Simulation summary

Sc2CrVO6 in R3 by r2SCAN+U → K/μ 2.67, longitudinal sound velocity 8.26 km/s, transverse wave speed c_T 4.13 km/s, v_m 4.63 km/s, T_Debye 626 K, minimum lattice thermal conductivity κ_min 1.9 W/(m·K)
AgFe2Mo3O12 in P-1 by r2SCAN+U → K/μ 1.99, longitudinal sound velocity 4.34 km/s, transverse wave speed c_T 2.38 km/s, v_m 2.66 km/s, T_Debye 326 K, minimum lattice thermal conductivity κ_min 0.86 W/(m·K)
Mg2CoRuSb2 in Ibam by r²SCAN (remark: metallic, and in good metals electrons carry most of the heat) → K/μ 2.05, longitudinal sound velocity 4.70 km/s, transverse wave speed c_T 2.55 km/s, v_m 2.85 km/s, T_Debye 319 K, minimum lattice thermal conductivity κ_min 0.77 W/(m·K)
Ca3Pd2Al9 in Immm by r²SCAN (remark: metallic, and in good metals electrons carry most of the heat) → K/μ 1.38, longitudinal sound velocity 6.37 km/s, transverse wave speed c_T 3.87 km/s, v_m 4.28 km/s, T_Debye 475 K, minimum lattice thermal conductivity κ_min 1.1 W/(m·K)
Sr4RhCuZn2 in P-6m2 by r2SCAN+rVV10 (remark: metallic, and in good metals electrons carry most of the heat) → K/μ 2.71, longitudinal sound velocity 3.07 km/s, transverse wave speed c_T 1.53 km/s, v_m 1.71 km/s, T_Debye 160 K, minimum lattice thermal conductivity κ_min 0.34 W/(m·K)
Cs2Hg3Sn2S8 in P-1 by r2SCAN+rVV10 → K/μ 2.27, longitudinal sound velocity 2.53 km/s, transverse wave speed c_T 1.33 km/s, v_m 1.49 km/s, T_Debye 144 K, minimum lattice thermal conductivity κ_min 0.31 W/(m·K)
Y2ZnIn3 in Pmm2 by r²SCAN (remark: metallic, and in good metals electrons carry most of the heat) → K/μ 1.52, longitudinal sound velocity 4.34 km/s, transverse wave speed c_T 2.57 km/s, v_m 2.85 km/s, T_Debye 294 K, minimum lattice thermal conductivity κ_min 0.64 W/(m·K)
ScZrFeSi2 in C2/m by r²SCAN (remark: metallic, and in good metals electrons carry most of the heat) → K/μ 1.43, longitudinal sound velocity 6.97 km/s, transverse wave speed c_T 4.20 km/s, v_m 4.64 km/s, T_Debye 545 K, minimum lattice thermal conductivity κ_min 1.3 W/(m·K)
CaNi2Ga3 in Cmcm by r²SCAN (remark: metallic, and in good metals electrons carry most of the heat) → K/μ 2.11, longitudinal sound velocity 5.00 km/s, transverse wave speed c_T 2.69 km/s, v_m 3.01 km/s, T_Debye 354 K, minimum lattice thermal conductivity κ_min 0.90 W/(m·K)
Sc4Pd2In5 in P2/m by r²SCAN (remark: metallic, and in good metals electrons carry most of the heat) → K/μ 2.06, longitudinal sound velocity 4.36 km/s, transverse wave speed c_T 2.37 km/s, v_m 2.64 km/s, T_Debye 284 K, minimum lattice thermal conductivity κ_min 0.66 W/(m·K)
PdGaSn in F-43m by r²SCAN (remark: metallic, and in good metals electrons carry most of the heat) → K/μ 3.96, longitudinal sound velocity 3.96 km/s, transverse wave speed c_T 1.72 km/s, v_m 1.94 km/s, T_Debye 214 K, minimum lattice thermal conductivity κ_min 0.56 W/(m·K)
CaBi2InO6 in R3 by r²SCAN → K/μ 2.90, longitudinal sound velocity 4.74 km/s, transverse wave speed c_T 2.30 km/s, v_m 2.59 km/s, T_Debye 314 K, minimum lattice thermal conductivity κ_min 0.86 W/(m·K)
Ta5Ru in C2/m by r²SCAN (remark: metallic, and in good metals electrons carry most of the heat) → K/μ 2.54, longitudinal sound velocity 4.60 km/s, transverse wave speed c_T 2.33 km/s, v_m 2.62 km/s, T_Debye 302 K, minimum lattice thermal conductivity κ_min 0.78 W/(m·K)
CuSn2TeS3 in R-3m by r2SCAN+rVV10 → K/μ 2.28, longitudinal sound velocity 3.88 km/s, transverse wave speed c_T 2.04 km/s, v_m 2.28 km/s, T_Debye 235 K, minimum lattice thermal conductivity κ_min 0.53 W/(m·K)
Sc4Ru3Al in R-3m by r²SCAN (remark: metallic, and in good metals electrons carry most of the heat) → K/μ 2.56, longitudinal sound velocity 5.68 km/s, transverse wave speed c_T 2.88 km/s, v_m 3.23 km/s, T_Debye 374 K, minimum lattice thermal conductivity κ_min 0.97 W/(m·K)
Ca3CuZn3 in C2/m by r²SCAN (remark: metallic, and in good metals electrons carry most of the heat) → K/μ 2.58, longitudinal sound velocity 4.06 km/s, transverse wave speed c_T 2.05 km/s, v_m 2.30 km/s, T_Debye 240 K, minimum lattice thermal conductivity κ_min 0.56 W/(m·K)
TiNb2Ru5B2 in P4/mbm by r²SCAN (remark: metallic, and in good metals electrons carry most of the heat) → K/μ 1.77, longitudinal sound velocity 7.08 km/s, transverse wave speed c_T 4.02 km/s, v_m 4.47 km/s, T_Debye 566 K, minimum lattice thermal conductivity κ_min 1.5 W/(m·K)
ZnSnP4O12 in C2/c by r²SCAN → K/μ 2.17, longitudinal sound velocity 4.66 km/s, transverse wave speed c_T 2.49 km/s, v_m 2.78 km/s, T_Debye 351 K, minimum lattice thermal conductivity κ_min 0.96 W/(m·K)
YCu9In2 in R-3m by r²SCAN (remark: metallic, and in good metals electrons carry most of the heat) → K/μ 2.70, longitudinal sound velocity 4.63 km/s, transverse wave speed c_T 2.31 km/s, v_m 2.59 km/s, T_Debye 316 K, minimum lattice thermal conductivity κ_min 0.87 W/(m·K)
WNiRh in Imm2 by r²SCAN (remark: metallic, and in good metals electrons carry most of the heat) → K/μ 2.47, longitudinal sound velocity 5.60 km/s, transverse wave speed c_T 2.87 km/s, v_m 3.22 km/s, T_Debye 404 K, minimum lattice thermal conductivity κ_min 1.1 W/(m·K)
bixbyite-type Ni2O3 by r2SCAN+U (remark: metallic, and in good metals electrons carry most of the heat) → K/μ 2.18, longitudinal sound velocity 7.21 km/s, transverse wave speed c_T 3.85 km/s, v_m 4.30 km/s, T_Debye 605 K, minimum lattice thermal conductivity κ_min 1.9 W/(m·K)
Ru4Al3Si in R-3m by r²SCAN (remark: metallic, and in good metals electrons carry most of the heat) → K/μ 1.90, longitudinal sound velocity 7.02 km/s, transverse wave speed c_T 3.90 km/s, v_m 4.35 km/s, T_Debye 551 K, minimum lattice thermal conductivity κ_min 1.5 W/(m·K)
C10H8Br2CdI2N2 in P21/c by r2SCAN+rVV10 → K/μ 2.70, longitudinal sound velocity 2.40 km/s, transverse wave speed c_T 1.19 km/s, v_m 1.34 km/s, T_Debye 161 K, minimum lattice thermal conductivity κ_min 0.44 W/(m·K)
ScPt5Sb in P4/mmm by r²SCAN (remark: metallic, and in good metals electrons carry most of the heat) → K/μ 2.59, longitudinal sound velocity 4.32 km/s, transverse wave speed c_T 2.18 km/s, v_m 2.44 km/s, T_Debye 281 K, minimum lattice thermal conductivity κ_min 0.72 W/(m·K)
In5Se6 in C2/m by r2SCAN+rVV10 (remark: metallic, and in good metals electrons carry most of the heat) → K/μ 1.92, longitudinal sound velocity 3.71 km/s, transverse wave speed c_T 2.06 km/s, v_m 2.29 km/s, T_Debye 233 K, minimum lattice thermal conductivity κ_min 0.51 W/(m·K)
Cd3(BO3)2 in P-1 by r²SCAN → K/μ 3.51, longitudinal sound velocity 5.21 km/s, transverse wave speed c_T 2.37 km/s, v_m 2.67 km/s, T_Debye 345 K, minimum lattice thermal conductivity κ_min 1.0 W/(m·K)
Ca3MgGa2 in P4/mmm by r²SCAN (remark: metallic, and in good metals electrons carry most of the heat) → K/μ 1.56, longitudinal sound velocity 4.65 km/s, transverse wave speed c_T 2.74 km/s, v_m 3.03 km/s, T_Debye 303 K, minimum lattice thermal conductivity κ_min 0.64 W/(m·K)
Dy4RhCd in F-43m by r²SCAN (remark: metallic, and in good metals electrons carry most of the heat) → K/μ 2.17, longitudinal sound velocity 3.32 km/s, transverse wave speed c_T 1.77 km/s, v_m 1.98 km/s, T_Debye 200 K, minimum lattice thermal conductivity κ_min 0.44 W/(m·K)
Ca3YNi8 in R3m by r²SCAN (remark: metallic, and in good metals electrons carry most of the heat) → K/μ 2.50, longitudinal sound velocity 5.13 km/s, transverse wave speed c_T 2.62 km/s, v_m 2.93 km/s, T_Debye 354 K, minimum lattice thermal conductivity κ_min 0.95 W/(m·K)
C8H10N4OS2 in P21 by r2SCAN+rVV10 → K/μ 2.89, longitudinal sound velocity 3.50 km/s, transverse wave speed c_T 1.70 km/s, v_m 1.92 km/s, T_Debye 263 K, minimum lattice thermal conductivity κ_min 0.82 W/(m·K)
La2Ir4GaSb3 in P-4m2 by r²SCAN (remark: metallic, and in good metals electrons carry most of the heat) → K/μ 2.99, longitudinal sound velocity 4.25 km/s, transverse wave speed c_T 2.05 km/s, v_m 2.30 km/s, T_Debye 248 K, minimum lattice thermal conductivity κ_min 0.61 W/(m·K)
ZnZr8N4 in I4/m by r²SCAN (remark: metallic, and in good metals electrons carry most of the heat) → K/μ 2.07, longitudinal sound velocity 5.97 km/s, transverse wave speed c_T 3.24 km/s, v_m 3.61 km/s, T_Debye 425 K, minimum lattice thermal conductivity κ_min 1.1 W/(m·K)